First-principles data

DFT (PBEsol) run on SbTe2Se3 [Pm] finished: volume = 27 Å³ per atom